- KCuFCl₂ in I4/mcm, Br-on-Cl substitution, 1 out of 12: DFT (r2SCAN) lattice constant a 7.194 angstrom, lattice constant c 7.766 angstrom, average distance from the dopant site to its nearest neighbor 2.378 angstrom, volume change per atom 1.355 %
- La₅B₂N₄O₂ in P-1, F-on-O substitution, 1 out of 4: DFT (r2SCAN) lattice constant a 3.665 angstrom, b 6.522 angstrom, lattice constant c 9.055 angstrom, ⟨dNN⟩ (dopant site, 7-fold coordination) 2.789 angstrom, volume change per atom 0.594 %
- Hf3ZrTiSe9Cl, sheet, middle pair: DFT-PBEsol lattice constant a 7.310 angstrom, b 15.88 angstrom, out-of-plane distance between the outermost atoms 3.404 angstrom, shortest Cl–Cl distance 4.962 angstrom
- Nb₅Si₃ in Fmmm, Ir-on-Nb substitution (site 1 of 3), 1 out of 20: DFT (r2SCAN) lattice constant a 9.224 angstrom, b 9.230 angstrom, lattice constant c 11.98 angstrom, ⟨dNN⟩ (dopant site, 4-fold coordination) 2.477 angstrom, volume change per atom -1.020 %
- Tl₂ZrBr₆ in R-3: r²SCAN+rVV10 lattice constant a 7.467 angstrom, lattice constant c 17.75 angstrom, density 5.692 g/cm³, avg. NN distance rNN 2.783 angstrom, average interlayer spacing 5.917 angstrom
- FeCoNi₃ in R3m: DFT-PBEsol lattice constant a 2.456 angstrom, lattice constant c 30.27 angstrom, density 9.165 g/cm³, avg. NN distance rNN 2.450 angstrom, minimum interatomic distance 2.440 angstrom
- BaLaNi2As2 in P-3m1: DFT (r2SCAN) lattice constant a 4.147 angstrom, lattice constant c 8.959 angstrom, density 6.764 g/cm³, avg. NN distance rNN 2.686 angstrom, minimum interatomic distance 2.394 angstrom
- Sc₃Ti₂TaN₆ in C2/m, Nb-on-Ti substitution, 1 out of 6: DFT-PBEsol lattice constant a 5.321 angstrom, b 9.211 angstrom, lattice constant c 5.368 angstrom, ⟨dNN⟩ (dopant site, 6-fold coordination) 2.190 angstrom, volume change per atom 0.652 %
- TiTaWAl in F-43m, Sc-on-Ti substitution, 1 out of 8: DFT (r2SCAN) lattice constant a 6.414 angstrom, ⟨dNN⟩ (dopant site, 8-fold coordination) 2.817 angstrom, volume change per atom 0.828 %
- BaAu in Pnma, Zn-on-Au substitution, 1 out of 16: DFT (r2SCAN) lattice constant a 8.426 angstrom, b 4.967 angstrom, lattice constant c 6.435 angstrom, ⟨dNN⟩ (dopant site, 9-fold coordination) 3.346 angstrom, volume change per atom 0.459 %
- Ti₂Al, (010) film, ~9 Å thick: DFT-PBEsol lattice constant a 5.115 angstrom, b 8.395 angstrom, avg. NN distance rNN 2.744 angstrom, out-of-plane distance between the outermost atoms 6.844 angstrom
- BaHgSnS₄ in Ama2, Pb-on-Ba substitution, 1 out of 4: DFT (r2SCAN) (remark: doubtful: the cells may differ in a second way, such as a distortion that only some of them made, so their differences needn't come from the stated change) lattice constant a 10.91 angstrom, b 10.79 angstrom, lattice constant c 6.654 angstrom, ⟨dNN⟩ (dopant site, 8-fold coordination) 3.198 angstrom